DFT (r2SCAN) gives rhombohedral CuZn₂GaSe₄ [R3m, #160] a mean vibrational wavenumber of the Cu sublattice of 123 1/cm, a mean vibrational wavenumber of the Zn sublattice of 142 1/cm, a mean vibrational wavenumber of the Ga sublattice of 149 1/cm and a mean vibrational wavenumber of the Se sublattice of 146 1/cm.
DFT (r2SCAN) gives monoclinic ScGaAl₂S₆ [C2/c, #15] a mean vibrational wavenumber of the Sc sublattice of 205 1/cm, a mean vibrational wavenumber of the Ga sublattice of 125 1/cm, a mean vibrational wavenumber of the Al sublattice of 324 1/cm and a mean vibrational wavenumber of the S sublattice of 247 1/cm.
r²SCAN+rVV10 predicts that Ga2Te3 [Imm2] has a mean vibrational wavenumber of the Ga sublattice of 160 1/cm and a mean vibrational wavenumber of the Te sublattice of 103 1/cm.
DFT (r2SCAN) gives CaBe2As2 [P-3m1] a mean vibrational wavenumber of the Ca sublattice of 189 1/cm, a mean vibrational wavenumber of the Be sublattice of 396 1/cm and a mean vibrational wavenumber of the As sublattice of 169 1/cm.
DFT (r2SCAN) predicts that tetragonal Cd₂OSe [I-42d, #122] has a phonon band centre of 185 1/cm, a Debye temperature ΘD based on the mean phonon frequency ⟨ω⟩ of 356 K, a maximum phonon gap of 171 1/cm, a phonon zero-point energy EZP of 34.5 meV per atom and a constant-volume specific heat capacity at 298 K of 0.285 kJ/(kg K).
DFT (r2SCAN) predicts that tetragonal Sm₄Si₂O₇S₃ [I4₁/amd, #141] has a mean vibrational wavenumber of the Sm sublattice of 126 1/cm, a mean vibrational wavenumber of the Si sublattice of 586 1/cm, a mean vibrational wavenumber of the O sublattice of 492 1/cm and a mean vibrational wavenumber of the S sublattice of 223 1/cm.
r²SCAN+rVV10 gives monoclinic Ba₂SrCaS₄ [P2/m, #10] a mean vibrational wavenumber of the Ba sublattice of 94 1/cm, a mean vibrational wavenumber of the Sr sublattice of 123 1/cm, a mean vibrational wavenumber of the Ca sublattice of 159 1/cm and a mean vibrational wavenumber of the S sublattice of 192 1/cm.
r²SCAN+rVV10 predicts that tetragonal lutetium oxyiodide [P4/nmm, #129] has a mean vibrational wavenumber of the Lu sublattice of 127 1/cm, a mean vibrational wavenumber of the O sublattice of 457 1/cm and a mean vibrational wavenumber of the I sublattice of 82 1/cm.
DFT (r2SCAN) gives monoclinic Sr₇Os₄O₁₉ [C2/m, #12] a mean vibrational wavenumber of the Sr sublattice of 122 1/cm, a mean vibrational wavenumber of the Os sublattice of 196 1/cm and a mean vibrational wavenumber of the O sublattice of 406 1/cm.
r²SCAN+U gives Mg30ZnFeO32 [P4/mmm] a mean vibrational wavenumber of the Mg sublattice of 350 1/cm, a mean vibrational wavenumber of the Zn sublattice of 184 1/cm, a mean vibrational wavenumber of the Fe sublattice of 232 1/cm and a mean vibrational wavenumber of the O sublattice of 445 1/cm.
DFT (r2SCAN) gives trigonal Ba₃Cu₂RuO₉ [P-3m1, #164] a phonon band centre of 261 1/cm, a Debye temperature ΘD based on the mean phonon frequency ⟨ω⟩ of 501 K, a maximum phonon gap of 0 1/cm, a phonon zero-point energy EZP of 48.5 meV per atom and a constant-volume specific heat capacity at 298 K of 0.410 kJ/(kg K).
r²SCAN+rVV10 gives BaAu2SiTe4 [I222] a phonon band centre of 117 1/cm, a Debye temperature ΘD based on the mean phonon frequency ⟨ω⟩ of 224 K, a maximum phonon gap of 152 1/cm, a phonon zero-point energy EZP of 21.7 meV per atom and a constant-volume specific heat capacity at 298 K of 0.179 kJ/(kg K).
r²SCAN+U+rVV10 gives trigonal titanium dibromide [P-3m1, #164] a mean vibrational wavenumber of the Ti sublattice of 186 1/cm and a mean vibrational wavenumber of the Br sublattice of 116 1/cm.
r²SCAN+rVV10 gives Ho2MgSe4 [Fd-3m] a mean vibrational wavenumber of the Ho sublattice of 103 1/cm, a mean vibrational wavenumber of the Mg sublattice of 229 1/cm and a mean vibrational wavenumber of the Se sublattice of 140 1/cm.
DFT (r2SCAN) gives monoclinic CuAl₂CrTi₂S₈ [Cm, #8] a phonon band centre of 253 1/cm, a Debye temperature ΘD based on the mean phonon frequency ⟨ω⟩ of 486 K, a maximum phonon gap of 12 1/cm, a phonon zero-point energy EZP of 47.1 meV per atom and a constant-volume specific heat capacity at 298 K of 0.584 kJ/(kg K).
r²SCAN+rVV10 predicts that tetragonal KSn₂Br₅ [I4/mcm, #140] has a mean vibrational wavenumber of the K sublattice of 86 1/cm, a mean vibrational wavenumber of the Sn sublattice of 77 1/cm and a mean vibrational wavenumber of the Br sublattice of 88 1/cm.
DFT (r2SCAN) gives orthorhombic Er₃Cu₄Si₄ [Immm, #71] a mean vibrational wavenumber of the Er sublattice of 115 1/cm, a mean vibrational wavenumber of the Cu sublattice of 148 1/cm and a mean vibrational wavenumber of the Si sublattice of 293 1/cm.
DFT (r2SCAN) gives Hf6CoBi2 [P-62m] a mean vibrational wavenumber of the Hf sublattice of 109 1/cm, a mean vibrational wavenumber of the Co sublattice of 165 1/cm and a mean vibrational wavenumber of the Bi sublattice of 111 1/cm.
DFT (r2SCAN) predicts that rhombohedral Ba₂BiTaO₆ [R-3, #148] has a mean vibrational wavenumber of the Ba sublattice of 92 1/cm, a mean vibrational wavenumber of the Bi sublattice of 104 1/cm, a mean vibrational wavenumber of the Ta sublattice of 173 1/cm and a mean vibrational wavenumber of the O sublattice of 332 1/cm.
DFT (r2SCAN) predicts that monoclinic Cr₂HfS₄ [C2/m, #12] has a mean vibrational wavenumber of the Cr sublattice of 195 1/cm, a mean vibrational wavenumber of the Hf sublattice of 110 1/cm and a mean vibrational wavenumber of the S sublattice of 246 1/cm.
DFT (r2SCAN) predicts that monoclinic GeIrSe [P2₁, #4] has a mean vibrational wavenumber of the Ge sublattice of 202 1/cm, a mean vibrational wavenumber of the Ir sublattice of 152 1/cm and a mean vibrational wavenumber of the Se sublattice of 205 1/cm.
DFT (r2SCAN) predicts that rhombohedral SrSi(BO₃)₂ [R-3, #148] has a mean vibrational wavenumber of the Sr sublattice of 132 1/cm, a mean vibrational wavenumber of the Si sublattice of 494 1/cm, a mean vibrational wavenumber of the B sublattice of 919 1/cm and a mean vibrational wavenumber of the O sublattice of 553 1/cm.
DFT (r2SCAN) predicts that MnCu3 [Pm-3m] has a mean vibrational wavenumber of the Mn sublattice of 196 1/cm and a mean vibrational wavenumber of the Cu sublattice of 155 1/cm.
DFT (r2SCAN) predicts that orthorhombic barium uranate [Pbcm, #57] has a mean vibrational wavenumber of the Ba sublattice of 96 1/cm, a mean vibrational wavenumber of the U sublattice of 162 1/cm and a mean vibrational wavenumber of the O sublattice of 358 1/cm.
DFT (r2SCAN) gives tetragonal Be₅Te₃Se₂ [I-4m2, #119] a mean vibrational wavenumber of the Be sublattice of 451 1/cm, a mean vibrational wavenumber of the Te sublattice of 124 1/cm and a mean vibrational wavenumber of the Se sublattice of 158 1/cm.
r²SCAN+U predicts that monoclinic SrCeI₄ [C2/c, #15] has a phonon band centre of 78 1/cm, a Debye temperature ΘD based on the mean phonon frequency ⟨ω⟩ of 149 K, a maximum phonon gap of 0 1/cm, a phonon zero-point energy EZP of 14.5 meV per atom and a constant-volume specific heat capacity at 298 K of 0.201 kJ/(kg K).
DFT (r2SCAN) predicts that trigonal SrCaAg₂P₂ [P-3m1, #164] has a mean vibrational wavenumber of the Sr sublattice of 111 1/cm, a mean vibrational wavenumber of the Ca sublattice of 158 1/cm, a mean vibrational wavenumber of the Ag sublattice of 99 1/cm and a mean vibrational wavenumber of the P sublattice of 220 1/cm.
DFT (r2SCAN) gives trigonal CdZn₄S₅ [P3m1, #156] a mean vibrational wavenumber of the Cd sublattice of 106 1/cm, a mean vibrational wavenumber of the Zn sublattice of 147 1/cm and a mean vibrational wavenumber of the S sublattice of 266 1/cm.
DFT (r2SCAN) gives rhombohedral Ba₄PdO₆ [R-3c, #167] a mean vibrational wavenumber of the Ba sublattice of 105 1/cm, a mean vibrational wavenumber of the Pd sublattice of 233 1/cm and a mean vibrational wavenumber of the O sublattice of 339 1/cm.
DFT (r2SCAN) gives orthorhombic ytterbium(II) chloride [Pbca, #61] a mean vibrational wavenumber of the Yb sublattice of 79 1/cm and a mean vibrational wavenumber of the Cl sublattice of 163 1/cm.
DFT (r2SCAN) predicts that monoclinic Ba₂SrF₈ [C2/m, #12] has a mean vibrational wavenumber of the Ba sublattice of 103 1/cm, a mean vibrational wavenumber of the Sr sublattice of 124 1/cm and a mean vibrational wavenumber of the F sublattice of 218 1/cm.
DFT (r2SCAN) predicts that 2H-YCuO2 [P63/mmc] has a mean vibrational wavenumber of the Y sublattice of 181 1/cm, a mean vibrational wavenumber of the Cu sublattice of 160 1/cm and a mean vibrational wavenumber of the O sublattice of 435 1/cm.